Relaxed structures from a DFT study of CH3CH(CH3)OH adsorbed on Ru(0001) precovered with 9.8 O per nm²

They can include metastable forms and reference structures, such as a clean host or a free molecule. Learned potentials proposed many of the starting structures, and made any amorphous part.

A slab (C3H8O11Ru64), relaxed in rev-vdW-DF2 with the first 32 atoms held:
86
Lattice="10.8425 0 0 -5.4212 9.3898 0 0 0 25" pbc="T T F"
Ru 0 1.565 6
Ru 2.711 1.565 6
Ru 5.421 1.565 6
Ru 8.132 1.565 6
Ru -1.355 3.912 6
Ru 1.355 3.912 6
Ru 4.066 3.912 6
Ru 6.777 3.912 6
Ru -2.711 6.26 6
Ru 0 6.26 6
Ru 2.711 6.26 6
Ru 5.421 6.26 6
Ru -4.066 8.607 6
Ru -1.355 8.607 6
Ru 1.355 8.607 6
Ru 4.066 8.607 6
Ru 1.355 0.783 8.138
Ru 4.066 0.783 8.138
Ru 6.777 0.783 8.138
Ru 9.487 0.783 8.138
Ru 0 3.13 8.138
Ru 2.711 3.13 8.138
Ru 5.421 3.13 8.138
Ru 8.132 3.13 8.138
Ru -1.355 5.477 8.138
Ru 1.355 5.477 8.138
Ru 4.066 5.477 8.138
Ru 6.777 5.477 8.138
Ru -2.711 7.825 8.138
Ru 0 7.825 8.138
Ru 2.711 7.825 8.138
Ru 5.421 7.825 8.138
Ru 0.005 1.565 10.244
Ru 8.125 1.566 10.234
Ru 4.062 3.91 10.242
Ru 6.771 3.914 10.236
Ru -2.712 6.265 10.244
Ru -4.062 8.613 10.238
Ru 1.353 8.611 10.24
Ru 2.696 1.566 10.309
Ru 5.422 1.57 10.3
Ru -1.357 3.915 10.334
Ru 1.359 3.917 10.261
Ru 5.423 6.249 10.307
Ru 0.004 6.261 10.26
Ru 2.706 6.263 10.27
Ru -1.367 8.598 10.305
Ru 4.048 8.615 10.313
Ru 1.364 0.769 12.4
Ru 4.074 0.774 12.386
Ru 6.758 0.775 12.383
Ru 9.468 0.791 12.393
Ru 0.002 3.138 12.421
Ru 2.717 3.097 12.421
Ru 5.405 3.125 12.393
Ru 8.125 3.128 12.409
Ru -1.348 5.475 12.422
Ru 4.096 5.519 12.44
Ru 6.774 5.46 12.395
Ru -2.722 7.837 12.397
Ru -0.026 7.847 12.409
Ru 5.376 7.799 12.378
Ru 1.336 5.464 12.509
Ru 2.753 7.841 12.454
O 0 1.548 13.641
O 8.107 1.559 13.65
O -2.722 6.269 13.643
O -4.13 8.569 13.633
O 1.354 3.837 13.698
O 4.08 3.873 13.655
O 6.764 3.9 13.656
O -0.065 6.299 13.691
O 2.789 6.308 13.696
O 1.292 8.659 13.679
O 4.309 0.799 14.548
H 5.103 0.291 14.819
H 2.366 1.027 15.148
H -2.382 8.056 15.606
C 3.321 0.822 15.654
H 3.731 2.915 16.016
C -2.129 8.852 16.32
C 3.687 1.97 16.574
H -1.154 8.624 16.782
H 4.664 1.793 17.051
H -2.886 8.847 17.118
H 2.93 2.063 17.366

A slab (C3H8O11Ru64), relaxed in rev-vdW-DF2 with the first 32 atoms held:
86
Lattice="10.8425 0 0 -5.4212 9.3898 0 0 0 25" pbc="T T F"
Ru 0 1.565 6
Ru 2.711 1.565 6
Ru 5.421 1.565 6
Ru 8.132 1.565 6
Ru -1.355 3.912 6
Ru 1.355 3.912 6
Ru 4.066 3.912 6
Ru 6.777 3.912 6
Ru -2.711 6.26 6
Ru 0 6.26 6
Ru 2.711 6.26 6
Ru 5.421 6.26 6
Ru -4.066 8.607 6
Ru -1.355 8.607 6
Ru 1.355 8.607 6
Ru 4.066 8.607 6
Ru 1.355 0.783 8.138
Ru 4.066 0.783 8.138
Ru 6.777 0.783 8.138
Ru 9.487 0.783 8.138
Ru 0 3.13 8.138
Ru 2.711 3.13 8.138
Ru 5.421 3.13 8.138
Ru 8.132 3.13 8.138
Ru -1.355 5.477 8.138
Ru 1.355 5.477 8.138
Ru 4.066 5.477 8.138
Ru 6.777 5.477 8.138
Ru -2.711 7.825 8.138
Ru 0 7.825 8.138
Ru 2.711 7.825 8.138
Ru 5.421 7.825 8.138
Ru 4.067 3.902 10.241
Ru -4.078 8.61 10.245
Ru 1.366 8.612 10.247
Ru 0.007 1.569 10.282
Ru 2.693 1.575 10.311
Ru 5.435 1.572 10.312
Ru 8.118 1.573 10.283
Ru -1.359 3.891 10.28
Ru 1.347 3.898 10.262
Ru 6.788 3.893 10.261
Ru -2.704 6.269 10.259
Ru -0.01 6.272 10.261
Ru 2.705 6.282 10.281
Ru 5.419 6.285 10.279
Ru -1.354 8.601 10.265
Ru 4.068 8.599 10.273
Ru 1.374 5.496 12.338
Ru 4.066 5.527 12.349
Ru 6.753 5.493 12.338
Ru 1.375 0.8 12.423
Ru 4.062 0.81 12.37
Ru 6.756 0.803 12.425
Ru 2.717 3.119 12.413
Ru 5.418 3.119 12.41
Ru -1.355 5.59 12.419
Ru -2.642 7.774 12.384
Ru -0.075 7.775 12.384
Ru 2.712 7.752 12.427
Ru 5.423 7.754 12.427
Ru 9.488 0.789 12.539
Ru 0.025 3.134 12.488
Ru 8.106 3.134 12.493
O -1.353 4.028 13.637
O 1.414 4.02 13.646
O 4.07 3.964 13.614
O 6.721 4.02 13.65
O -3.99 8.554 13.612
O 1.281 8.554 13.604
O 0.093 1.563 13.731
O 8.044 1.562 13.732
O 4.067 8.475 13.687
O -1.358 7.114 13.827
O 4.105 0.513 14.506
H -1.358 8.948 14.741
H 3.055 2.165 15.134
C 3.621 1.358 15.623
H 5.481 2.47 15.641
H 1.847 0.144 15.916
C 4.832 1.921 16.338
C 2.7 0.527 16.493
H 5.418 1.116 16.807
H -2.177 9.069 16.94
H 4.506 2.62 17.122
H 2.313 1.147 17.314

A slab (C3H8O11Ru64), relaxed in rev-vdW-DF2 with the first 32 atoms held:
86
Lattice="10.8425 0 0 -5.4212 9.3898 0 0 0 25" pbc="T T F"
Ru 0 1.565 6
Ru 2.711 1.565 6
Ru 5.421 1.565 6
Ru 8.132 1.565 6
Ru -1.355 3.912 6
Ru 1.355 3.912 6
Ru 4.066 3.912 6
Ru 6.777 3.912 6
Ru -2.711 6.26 6
Ru 0 6.26 6
Ru 2.711 6.26 6
Ru 5.421 6.26 6
Ru -4.066 8.607 6
Ru -1.355 8.607 6
Ru 1.355 8.607 6
Ru 4.066 8.607 6
Ru 1.355 0.783 8.138
Ru 4.066 0.783 8.138
Ru 6.777 0.783 8.138
Ru 9.487 0.783 8.138
Ru 0 3.13 8.138
Ru 2.711 3.13 8.138
Ru 5.421 3.13 8.138
Ru 8.132 3.13 8.138
Ru -1.355 5.477 8.138
Ru 1.355 5.477 8.138
Ru 4.066 5.477 8.138
Ru 6.777 5.477 8.138
Ru -2.711 7.825 8.138
Ru 0 7.825 8.138
Ru 2.711 7.825 8.138
Ru 5.421 7.825 8.138
Ru 0.017 1.556 10.274
Ru 2.693 1.566 10.252
Ru 5.435 1.565 10.25
Ru 8.113 1.56 10.275
Ru -1.358 3.925 10.256
Ru 1.357 3.913 10.295
Ru 4.061 3.928 10.263
Ru 6.767 3.911 10.294
Ru -2.692 6.251 10.266
Ru -0.02 6.255 10.266
Ru 2.728 6.256 10.257
Ru 5.4 6.262 10.258
Ru -4.069 8.616 10.252
Ru -1.36 8.609 10.345
Ru 1.348 8.617 10.251
Ru 4.065 8.598 10.288
Ru 9.488 0.775 12.35
Ru 8.111 3.09 12.347
Ru 1.332 0.825 12.405
Ru 4.066 0.764 12.447
Ru 6.795 0.824 12.402
Ru 0.021 3.087 12.35
Ru 2.656 3.123 12.434
Ru 5.474 3.12 12.429
Ru 1.362 5.46 12.43
Ru 6.777 5.456 12.427
Ru -2.682 7.819 12.441
Ru -0.026 7.823 12.442
Ru 2.734 7.843 12.405
Ru 5.397 7.848 12.407
Ru -1.356 5.457 12.487
Ru 4.062 5.486 12.465
O 4.069 3.882 13.635
O -4.096 8.659 13.628
O 1.395 8.66 13.627
O 2.658 1.567 13.681
O 5.476 1.57 13.681
O -1.353 3.714 13.652
O -2.728 6.237 13.685
O 0.022 6.24 13.681
O 2.707 6.283 13.669
O 5.432 6.281 13.658
O 9.365 0.967 14.521
H 9.437 1.909 14.784
H 4.627 8.534 15.15
C 9.769 0.087 15.643
H 0.966 0.839 15.654
H 2.296 8.862 15.957
C 0.124 0.696 16.344
C 3.137 9.269 16.533
H -0.143 1.666 16.797
H 8.247 0.828 16.997
H 0.456 0.03 17.154
H 3.389 8.56 17.335

A slab (C3H8O11Ru64), relaxed in rev-vdW-DF2 with the first 32 atoms held:
86
Lattice="10.8425 0 0 -5.4212 9.3898 0 0 0 25" pbc="T T F"
Ru 0 1.565 6
Ru 2.711 1.565 6
Ru 5.421 1.565 6
Ru 8.132 1.565 6
Ru -1.355 3.912 6
Ru 1.355 3.912 6
Ru 4.066 3.912 6
Ru 6.777 3.912 6
Ru -2.711 6.26 6
Ru 0 6.26 6
Ru 2.711 6.26 6
Ru 5.421 6.26 6
Ru -4.066 8.607 6
Ru -1.355 8.607 6
Ru 1.355 8.607 6
Ru 4.066 8.607 6
Ru 1.355 0.783 8.138
Ru 4.066 0.783 8.138
Ru 6.777 0.783 8.138
Ru 9.487 0.783 8.138
Ru 0 3.13 8.138
Ru 2.711 3.13 8.138
Ru 5.421 3.13 8.138
Ru 8.132 3.13 8.138
Ru -1.355 5.477 8.138
Ru 1.355 5.477 8.138
Ru 4.066 5.477 8.138
Ru 6.777 5.477 8.138
Ru -2.711 7.825 8.138
Ru 0 7.825 8.138
Ru 2.711 7.825 8.138
Ru 5.421 7.825 8.138
Ru 8.144 1.572 10.234
Ru 6.785 3.903 10.247
Ru 0 6.246 10.234
Ru -2.699 6.257 10.247
Ru 0.002 1.548 10.261
Ru 2.694 1.575 10.288
Ru 5.415 1.572 10.295
Ru -1.373 3.922 10.346
Ru 1.37 3.919 10.261
Ru 4.042 3.91 10.254
Ru 2.699 6.256 10.288
Ru 5.428 6.256 10.285
Ru -4.076 8.63 10.254
Ru -1.365 8.609 10.295
Ru 1.349 8.611 10.259
Ru 4.063 8.619 10.288
Ru 6.702 0.729 12.402
Ru 9.476 0.779 12.39
Ru -0.027 3.146 12.419
Ru 8.128 3.117 12.424
Ru 5.414 3.172 12.409
Ru -1.347 5.487 12.423
Ru 1.353 5.488 12.389
Ru 6.801 5.463 12.402
Ru 4.076 5.566 12.375
Ru -2.751 7.81 12.41
Ru 2.762 7.795 12.363
Ru 5.35 7.772 12.375
Ru 0.009 7.917 12.401
Ru 4.165 0.726 12.454
Ru 1.347 0.769 12.486
Ru 2.718 3.143 12.485
O 8.081 1.489 13.629
O 4.094 4.058 13.643
O 0.04 6.342 13.628
O -4.178 8.51 13.643
O 2.816 1.504 13.667
O -0.064 1.57 13.676
O 6.78 3.903 13.666
O 1.319 3.965 13.676
O -2.701 6.261 13.666
O 0.063 9.352 13.84
O 2.531 7.94 14.5
H 1.711 8.377 14.819
H 4.18 6.913 15.085
C 3.349 7.417 15.607
H 2.177 5.597 15.738
H 4.436 9.286 15.778
C 2.534 6.407 16.389
C 3.873 8.588 16.415
H 1.663 6.89 16.863
H 3.044 9.135 16.891
H 3.153 5.967 17.184
H 4.543 8.224 17.208
